| compound | space group | system | method | remark | result |
|---|---|---|---|---|---|
| K5CuSb2 | R-3m | - | HSE06 with spin–orbit coupling | - | undoped Seebeck coefficient with scattering by density of states (900 K) -750 μV/K |
| samsonite (Ag4MnS6Sb2) | - | - | r2SCAN | - | nearest neighbours (Ag–S) 2.40 Å; nearest neighbours (Sb–S) 2.45 Å; nearest neighbours (Mn–S) 2.58 Å |
| WO3 | Pnma | holes | r2SCAN with spin–orbit coupling | The undoped crystal's own electrons and holes change the coefficient by 10 μV/K or more up to 10¹⁹ per cm³ at 900 K, and the second set's often at heavier doping and lower temperature too. Those values hang on the gap, and on giving electrons and holes the same relaxation time. r2SCAN usually makes a gap too narrow. HSE06 gives these bands a gap of 1.95 eV | Seebeck coefficient at 300 K (doping 1e+18 per cm³) 779 μV/K; Seebeck coefficient at 300 K (doping 1e+19 per cm³) 581 μV/K; Seebeck coefficient at 300 K (doping 1e+20 per cm³) 385 μV/K; Seebeck coefficient at 300 K (doping 1e+21 per cm³) 200 μV/K |
| Se4Te | #9 | - | r2SCAN and r2SCAN+rVV10 | signs depend on the cell's orientation | Pockels coefficient (r21) -4.66 pm/V; Pockels coefficient (r51) -4.60 pm/V; Pockels coefficient (r23) 3.96 pm/V; Pockels coefficient (r42) 3.15 pm/V |
| PS2ScSe2 | #2 | at 600 kelvin | r2SCAN+rVV10 | - | lattice thermal conductivity within one 100 nm grain (a) 1.5 W/(m K); lattice thermal conductivity within one 100 nm grain (b) 1.1 W/(m K); lattice thermal conductivity within one 100 nm grain (c) 0.37 W/(m K) |
| YPd5As | P4/mmm | - | r2SCAN | - | superconducting temperature at other mu star (0.10) 0.00 K; superconducting temperature at other mu star (0.16) 0.00 K |
| open-framework Si (Si24) | Cmcm | electrons | HSE06 with spin–orbit coupling | - | highest power factor over relaxation time (300 K) 16 ×10¹⁰ W/(m K² s); highest power factor over relaxation time (600 K) 36 ×10¹⁰ W/(m K² s); highest power factor over relaxation time (900 K) 66 ×10¹⁰ W/(m K² s) |
| AgSnY | #186 | electron transport | HSE06 with spin–orbit coupling | - | highest power factor over relaxation time (300 K) 1.7 ×10¹⁰ W/(m K² s); highest power factor over relaxation time (600 K) 6.6 ×10¹⁰ W/(m K² s); highest power factor over relaxation time (900 K) 13 ×10¹⁰ W/(m K² s) |
| N3Y2Zr | #164 | - | r2SCAN | - | nearest neighbours (Zr–N) 2.32 Å; nearest neighbours (Y–N) 2.40 Å |
| Sr3AsN | Imma | - | r2SCAN and r2SCAN+rVV10 | - | electronic permittivity 7.14; ionic permittivity 19.8; refractive index 2.67; birefringence 0.020; reflectance below the gap 0.207; electronic polarisability 20.8 Å³ per formula unit |
| marcasite-type RuP2 | Pnnm | - | r2SCAN | - | rms displacement along one axis at 0 K (Ru) 0.029 Å; rms displacement along one axis at 0 K (P) 0.042 Å |
| RbNa2Au3As2 | R-3m | - | r2SCAN+rVV10 | - | isochoric specific heat at 298 K 0.223 J/(g K) |
| As4Cd2GeSn | #82 | at 600 kelvin | r2SCAN+rVV10 | - | median free path (heat carriers) 94 nm; median speed (heat carriers) 2.1 km/s; median lifetime (heat carriers) 44 ps |
| inverse spinel In2MgO4 | #91 | at 300 kelvin | r2SCAN | - | cubic forces at classical thermal displacements percent of harmonic 17; four phonon percent of heat carrying phonons scattering 3; tunnelling percent of conductivity 2 |
| CsMnP | P4/nmm | at 600 K | r2SCAN+rVV10 | - | median free path (heat carriers) 16 nm; median speed (heat carriers) 1.7 km/s; median lifetime (heat carriers) 7.9 ps |
| HfMgO4Zn | #74 | - | r2SCAN | - | rms displacement along one axis at 298 K (Mg) 0.074 Å; rms displacement along one axis at 298 K (Zn) 0.076 Å; rms displacement along one axis at 298 K (Hf) 0.064 Å; rms displacement along one axis at 298 K (O) 0.071 Å |